LAK ΔSCF on r2SCAN geometries run on low-density amorphous InGaZnO4 (5.53 g/cm³), Zn atom (neighbours O at 1.92, 1.96, 1.96 and 2.03 Å; nearest metal In at 2.91 Å), sample 2, generated by quenching, no defect introduced (remark: not checked against measurements; a learned potential made the glass) finished: EB(Zn 2p) − ⟨EB(Zn 2p, defect-free film)⟩ = -0.02 eV